Calculated properties

NiCoTe4(0 1 0) slab (C2/m), 7.7 Å film; r²SCAN; calculated bandgap 0.0 eV
PtN2 (Pa-3); WC; calculated widest DOS gap near the Fermi level EF 1.513 eV; calculated HOMO-LUMO gap 1.513 eV